DFT results

- adsorbate-free Ru(0001), band of the skeletal bend at CH bonded to two C and Ru (the lower in wavenumber of 2 such; one mode per cell) at the reacting site before the step C5H5* → C5H4* + H* (earlier: Cp is adsorbed alone), cell area 1.0 nm²: rev-vdW-DF2 (remark: such values missed their lab check in r2SCAN+rVV10) harmonic wavenumber 577 cm-1
- amorphous HfO₂ with 6.7 OH/nm², band of the Hf-O stretch of O bonded to two Hf (mixed with the Hf-O stretch of OH bonded to two Hf; one mode per cell) at the reacting site before the step O-H* + O-HfCl3* → (O)2HfCl2* + HCl (earlier: HfCl4 binds at O-H and loses Cl as HCl), cell area 1.2 nm²: DFT-PBEsol (remark: not checked against measurements; one small patch, and a learned potential made the glass; less sure, as it couples to atoms that were held) infrared intensity (per cell, field normal to the surface) 2.4 km/mol